According to HSEsol, a sheet of trigonal InSbSSe2 [P3m1, no. 156] (1 monolayer) (remark: doubtful) has an IP of 5.68 eV.
According to AM05, a tetragonal SrLa2Sn2(100) slab [P4/mbm, no. 127] (thickness t = 9.0 Å) has a near-Fermi-level density of states (DOS, window half-width ≈ 0.2 eV) of 1.001 states/eV per atom.